Q: What does TASK give for an O vacancy near the interface of orthorhombic HfO2(100) on amorphous Al2O3 (5.1 Å into the amorphous Al2O3 from interface 2, at a site bonded to 3 Al) (remark: one site in one model; shallow levels aren't counted; a lower structure may be missing)?
A: The equilibrium defect charge state for EF at the orthorhombic HfO₂ VBM is 2 e and the lowest-formation-energy charge state at the CBM of orthorhombic HfO₂ is 0.00 e.